DFT results

At the r2SCAN meta-GGA level, the Sn<sub>In</sub> defect in InAlBP<sub>3</sub> (space group Pmn2<sub>1</sub>) (1 in every 4 substituted) (remark: doubtful) shows a substitutional energy of 1.24 eV. According to r2SCAN+D3(BJ), the N<sub>S</sub> defect (4-fold site) in BiSbOS<sub>2</sub> (space group Cmme) (1 in every 12 substituted) (remark: doubtful) has a substitutional energy of 3.18 eV. According to r2SCAN meta-GGA, Ga substituting for Al in ScAu2Al (space group Fm-3m) (1 in 8) has a substitutional energy of 0.36 eV. According to HSE06 hybrid DFT, the Si<sub>Al</sub> defect in SrAl<sub>2</sub>Te<sub>4</sub> (space group Cccm) (1 in every 8 substituted) has a substitutional energy of 2.21 eV. According to SOGGA, the P<sub>Sb</sub> defect (next to 4 Ga) in InGa<sub>4</sub>As<sub>2</sub>Sb<sub>3</sub> (space group Cm) (1 in every 9 substituted) (remark: doubtful: it includes the strain energy of another functional's geometry) has a substitutional energy of -0.33 eV. According to MS0, the Lu<sub>Pt</sub> defect in PtCoO<sub>2</sub> (space group R-3m) (1 in every 7 substituted) (remark: doubtful: it includes the strain energy of another functional's geometry) has a substitutional energy of -4.12 eV. At the r2SCAN+rVV10+SOC level, the Cu<sub>Ti</sub> defect in TiS (space group P-6m2) (1 in every 18 substituted) (remark: doubtful: it includes the strain energy of another functional's geometry) shows a substitutional energy of 3.72 eV. According to HSE06+D3(BJ), S substituting for Te in PtTe (space group R-3m) (1 in 14) has a substitutional energy of 0.35 eV. According to BEEF-vdW, the Bi<sub>S</sub> defect (next to 3 Cd and 1 Mg) in Mg<sub>2</sub>Cd<sub>3</sub>HgS<sub>6</sub> (space group Cm) (1 in every 18 substituted) (remark: doubtful: it includes the strain energy of another functional's geometry) has a substitutional energy of 3.37 eV. At the PET-OMAD-S (machine-learned potential) level, the Y<sub>Sc</sub> defect in LaScP (space group I4/mmm) (1 in every 10 substituted) shows a substitutional energy of 0.36 eV. At the HSE06 hybrid DFT level, the Si<sub>Al</sub> defect in Hf<sub>3</sub>AlN (space group Cmcm) (1 in every 6 substituted) (remark: doubtful: it includes the strain energy of another functional's geometry) shows a substitutional energy of -0.80 eV. According to r2SCAN meta-GGA, the Fe<sub>V</sub> defect in V<sub>3</sub>Te (space group Pm-3n) (1 in every 24 substituted) has a substitutional energy of 1.26 eV.